Computed values

Compound & Symmetry & Case & Functional & Remark & Result \\
\hline
m-ZrO2 & - & Si-N pair (Si_Zr–N_O), charge-state-specific ground-state geometry & HSE06 & not checked against measurements & min eig(Pij), elastic dipole tensor, q = +3, EF − E_VBM = 0 (positive for expansion) -6.8 eV; median eigenvalue of Pij for q = +3 and EF = Ev (positive = lattice expansion) 0.1 eV; maximum eigenvalue of the elastic dipole tensor Pij for q = +3 and EF = E_VBM (positive = expansive) 1.8 eV \\
HfZrO4 & Pc, #7 & Sc-Sc pair (Sc_Hf–Sc_Hf), ordered alloy, lowest-energy configuration for each charge state & DD-r2SCAN & the pair may not be bound; not checked against measurements & min eig(Pij), elastic dipole tensor, q = -2, EF − E_VBM = 0 (positive for expansion) -1.3 eV; median eigenvalue of Pij for q = -2 and EF = Ev (positive = lattice expansion) 5.7 eV; maximum eigenvalue of the elastic dipole tensor Pij for q = -2 and EF = E_VBM (positive = expansive) 6.5 eV \\
α-Al2O3 & - & Zr-Cl pair (Zr_Al–Cl_O), charge-state-specific ground-state geometry & HSE06 & the supercell may bias an open shell's anisotropy; not checked against measurements & min eig(Pij), elastic dipole tensor, q = +1, EF − E_VBM = 0 (positive for expansion) 28.1 eV; median eigenvalue of Pij for q = +1 and EF = Ev (positive = lattice expansion) 36.6 eV; maximum eigenvalue of the elastic dipole tensor Pij for q = +1 and EF = E_VBM (positive = expansive) 42.9 eV \\
wurtzite GaN & P63mc & Be on Ga's site next to P on N's site, in its lowest form at each charge & HSE06 & not checked against measurements & min eig(Pij), elastic dipole tensor, q = +1, EF − E_VBM = 0 (positive for expansion) -3.2 eV; median eigenvalue of Pij for q = +1 and EF = Ev (positive = lattice expansion) 11.5 eV; maximum eigenvalue of the elastic dipole tensor Pij for q = +1 and EF = E_VBM (positive = expansive) 18.3 eV \\
alpha-quartz SiO2 & P3_221, #154 & Zr-C pair (Zr_Si–C_Si), charge-state-specific ground-state geometry & r²SCAN & the supercell may bias an open shell's anisotropy; not checked against measurements & min eig(Pij), elastic dipole tensor, q = +1, EF − E_VBM = 0 (positive for expansion) 0.6 eV; median eigenvalue of Pij for q = +1 and EF = Ev (positive = lattice expansion) 2.8 eV; maximum eigenvalue of the elastic dipole tensor Pij for q = +1 and EF = E_VBM (positive = expansive) 7.3 eV \\
wurtzite BeO & P6_3mc, #186 & F-F pair (F_O–F_O), charge-state-specific ground-state geometry & HSE06 & not checked against measurements & algebraically smallest eigenvalue of Pij, the elastic dipole tensor, in the 0 charge state (positive if the crystal expands) 3.6 eV; intermediate principal elastic dipole component, charge 0 (sign convention: positive = expansive) 13.9 eV; largest principal value of the elastic dipole tensor in charge state 0 (positive for lattice expansion) 19.3 eV \\
Ge & - & H-Si pair (H_i–Si_Ge), charge-state-specific ground-state geometry & r²SCAN & - & min eig(Pij), elastic dipole tensor, q = +1, EF − E_VBM = 0 (positive for expansion) 2.8 eV; median eigenvalue of Pij for q = +1 and EF = Ev (positive = lattice expansion) 2.8 eV; maximum eigenvalue of the elastic dipole tensor Pij for q = +1 and EF = E_VBM (positive = expansive) 7.3 eV \\
AlN & - & Si-S pair (Si_Al–S_N), charge-state-specific ground-state geometry & DD-r2SCAN & not checked against measurements & algebraically smallest eigenvalue of Pij, the elastic dipole tensor, in the 0 charge state (positive if the crystal expands) 13.4 eV; intermediate principal elastic dipole component, charge 0 (sign convention: positive = expansive) 17.7 eV; largest principal value of the elastic dipole tensor in charge state 0 (positive for lattice expansion) 22.8 eV \\
rutile GeO2 & P4_2/mnm, #136 & Si-Al pair (Si_Ge–Al_Ge), charge-state-specific ground-state geometry & HSEsol & the supercell may bias an open shell's anisotropy; not checked against measurements & algebraically smallest eigenvalue of Pij, the elastic dipole tensor, in the 0 charge state (positive if the crystal expands) -9.9 eV; intermediate principal elastic dipole component, charge 0 (sign convention: positive = expansive) -6.5 eV; largest principal value of the elastic dipole tensor in charge state 0 (positive for lattice expansion) -4.9 eV \\
baddeleyite-type HfO2 & - & Y-Ta pair (Y_Hf–Ta_Hf), charge-state-specific ground-state geometry & DD-r2SCAN & the supercell may bias an open shell's anisotropy; not checked against measurements & min eig(Pij), elastic dipole tensor, q = +1, EF − E_VBM = 0 (positive for expansion) 2.6 eV; median eigenvalue of Pij for q = +1 and EF = Ev (positive = lattice expansion) 5.0 eV; maximum eigenvalue of the elastic dipole tensor Pij for q = +1 and EF = E_VBM (positive = expansive) 6.8 eV \\
ZnO & - & In-Cu pair (In_Zn–Cu_Zn), charge-state-specific ground-state geometry & HSE06 & not checked against measurements & algebraically smallest eigenvalue of Pij, the elastic dipole tensor, in the 0 charge state (positive if the crystal expands) 5.5 eV; intermediate principal elastic dipole component, charge 0 (sign convention: positive = expansive) 8.1 eV; largest principal value of the elastic dipole tensor in charge state 0 (positive for lattice expansion) 9.5 eV \\
diamond cubic Si & Fd-3m & Te on Si's site next to Zn on Si's site, in its lowest form at each charge & DD-r2SCAN & - & min eig(Pij), elastic dipole tensor, q = +1, EF − E_VBM = 0 (positive for expansion) 4.6 eV; median eigenvalue of Pij for q = +1 and EF = Ev (positive = lattice expansion) 10.6 eV; maximum eigenvalue of the elastic dipole tensor Pij for q = +1 and EF = E_VBM (positive = expansive) 11.8 eV \\
zinc-blende ZnS & F-43m, #216 & vanadium-on-Zn substitution, charge-state-specific ground-state geometry & DD-r2SCAN & not checked against measurements & algebraically smallest eigenvalue of Pij, the elastic dipole tensor, in the 0 charge state (positive if the crystal expands) 2.0 eV; intermediate principal elastic dipole component, charge 0 (sign convention: positive = expansive) 2.0 eV; largest principal value of the elastic dipole tensor in charge state 0 (positive for lattice expansion) 4.7 eV \\
c-In2O3 & - & N-Mg pair (N_O–Mg_In), charge-state-specific ground-state geometry & HSE06 & the supercell may bias an open shell's anisotropy; not checked against measurements & min eig(Pij), elastic dipole tensor, q = +2, EF − E_VBM = 0 (positive for expansion) 1.7 eV; median eigenvalue of Pij for q = +2 and EF = Ev (positive = lattice expansion) 5.2 eV; maximum eigenvalue of the elastic dipole tensor Pij for q = +2 and EF = E_VBM (positive = expansive) 8.1 eV \\
diamond (C) & - & O-Be pair (O_C–Be_C), charge-state-specific ground-state geometry & DD-r2SCAN & - & algebraically smallest eigenvalue of Pij, the elastic dipole tensor, in the 0 charge state (positive if the crystal expands) 7.4 eV; intermediate principal elastic dipole component, charge 0 (sign convention: positive = expansive) 14.3 eV; largest principal value of the elastic dipole tensor in charge state 0 (positive for lattice expansion) 14.3 eV \\
rutile SnO2 & P4_2/mnm, #136 & vacancy-Ta pair (v_Sn–Ta_Sn), charge-state-specific ground-state geometry & r²SCAN & not checked against measurements & min eig(Pij), elastic dipole tensor, q = -3, EF − E_VBM = 0 (positive for expansion) 4.5 eV; median eigenvalue of Pij for q = -3 and EF = Ev (positive = lattice expansion) 9.5 eV; maximum eigenvalue of the elastic dipole tensor Pij for q = -3 and EF = E_VBM (positive = expansive) 11.1 eV \\
hexagonal La2O3 & P-3m1, #164 & Hf-Al pair (Hf_La–Al_La), charge-state-specific ground-state geometry & r²SCAN & not checked against measurements & min eig(Pij), elastic dipole tensor, q = +1, EF − E_VBM = 0 (positive for expansion) -23.5 eV; median eigenvalue of Pij for q = +1 and EF = Ev (positive = lattice expansion) -18.3 eV; maximum eigenvalue of the elastic dipole tensor Pij for q = +1 and EF = E_VBM (positive = expansive) 0.8 eV \\
InP & - & S-Mg pair (S_P–Mg_In), charge-state-specific ground-state geometry & r²SCAN & - & algebraically smallest eigenvalue of Pij, the elastic dipole tensor, in the 0 charge state (positive if the crystal expands) -1.4 eV; intermediate principal elastic dipole component, charge 0 (sign convention: positive = expansive) -1.1 eV; largest principal value of the elastic dipole tensor in charge state 0 (positive for lattice expansion) -1.1 eV \\
4H-SiC & P6_3mc, #186 & Si-Mg pair (Si_C–Mg_Si), charge-state-specific ground-state geometry & DD-r2SCAN & not checked against measurements & algebraically smallest eigenvalue of Pij, the elastic dipole tensor, in the 0 charge state (positive if the crystal expands) 4.6 eV; intermediate principal elastic dipole component, charge 0 (sign convention: positive = expansive) 37.2 eV; largest principal value of the elastic dipole tensor in charge state 0 (positive for lattice expansion) 37.2 eV \\
MgO & - & vacancy-Sc pair (v_O–Sc_Mg), charge-state-specific ground-state geometry & HSE06 & not checked against measurements & min eig(Pij), elastic dipole tensor, q = +1, EF − E_VBM = 0 (positive for expansion) 6.2 eV; median eigenvalue of Pij for q = +1 and EF = Ev (positive = lattice expansion) 6.2 eV; maximum eigenvalue of the elastic dipole tensor Pij for q = +1 and EF = E_VBM (positive = expansive) 7.0 eV \\
cubic Y2O3 & Ia-3 & Fe on Y's site, in its lowest form at each charge & HSE06 & the supercell may bias an open shell's anisotropy; not checked against measurements & algebraically smallest eigenvalue of Pij, the elastic dipole tensor, in the 0 charge state (positive if the crystal expands) -12.0 eV; intermediate principal elastic dipole component, charge 0 (sign convention: positive = expansive) -12.0 eV; largest principal value of the elastic dipole tensor in charge state 0 (positive for lattice expansion) -8.7 eV \\
cubic BN & - & C-C pair (C_B–C_B), charge-state-specific ground-state geometry & DD-r2SCAN & not checked against measurements & min eig(Pij), elastic dipole tensor, q = +1, EF − E_VBM = 0 (positive for expansion) -8.2 eV; median eigenvalue of Pij for q = +1 and EF = Ev (positive = lattice expansion) -7.9 eV; maximum eigenvalue of the elastic dipole tensor Pij for q = +1 and EF = E_VBM (positive = expansive) 15.1 eV \\
anatase TiO2 & I4_1/amd, #141 & Y-Mg pair (Y_Ti–Mg_Ti), charge-state-specific ground-state geometry & r²SCAN & not checked against measurements & min eig(Pij), elastic dipole tensor, q = -1, EF − E_VBM = 0 (positive for expansion) 22.8 eV; median eigenvalue of Pij for q = -1 and EF = Ev (positive = lattice expansion) 24.6 eV; maximum eigenvalue of the elastic dipole tensor Pij for q = -1 and EF = E_VBM (positive = expansive) 26.6 eV \\